ωB97M-V/SMD//B3LYP-D4 gives the first transition state in the aqueous cleavage of the Si-C bond of Si(OSiH3)(OH)2-CH3 (a cluster model of a low-k organosilicate) by OH⁻ with N(CH3)4⁺ (3 further explicit waters, etchant at 1 mol/L, its parts already together, associative path; at this point: Si-O forms) a WBI of the Si–C bond to the leaving group of 0.79, an IAO charge on the central Si atom of 1.77 e, an IAO partial charge of the leaving carbon atom of -0.92 e and a Wiberg bond order (WBO) of the forming silicon–oxygen bond of 0.22. ωB97M-V/SMD//B3LYP-D4 gives the first transition state in the aqueous cleavage of the Si-C bond of SiF3-C6H5 (a cluster model of a low-k film, as made or after a plasma) by HF (3 further explicit waters, etchant at 1 mol/L, associative path; at this point: Si-F forms and H transfer) a WBI of the Si–C bond to the leaving group of 0.78, an IAO charge on the central Si atom of 1.98 e, an IAO partial charge of the leaving carbon atom of -0.46 e and a Wiberg bond order (WBO) of the forming silicon–fluorine bond of 0.16. ωB97M-V/SMD//B3LYP-D4 predicts that the second transition state in the aqueous cleavage of the Si-C bond of SiF3-CH2SiH3 (a cluster model of SiC or SiCO) by water (helped by NH3) (3 further explicit waters, etchant at 1 mol/L, associative path; at this point: Si-O forms, Si-C breaks and H transfer) has a WBI of the Si–C bond to the leaving group of 0.33, an IAO charge on the central Si atom of 1.94 e, an IAO partial charge of the leaving carbon atom of -1.10 e and a Wiberg bond order (WBO) of the forming silicon–oxygen bond of 0.43. ωB97M-V/SMD//B3LYP-D4 predicts that the second transition state in the aqueous oxidation of the Si-C bond of Si(OH)F2-CH3 (a cluster model of a low-k organosilicate) by H2SO5 (3 further explicit waters, etchant at 1 mol/L, its parts already together, multistep oxidation; at this point: C-O forms, Si-C breaks, O-O breaks and 2 H transfers) (remark: probably too high, as this functional overestimates saddles with a long O-O bond) has a WBI of the Si–C bond to the leaving group of 0.50, an IAO charge on the central Si atom of 1.97 e and an IAO partial charge of the leaving carbon atom of -0.74 e.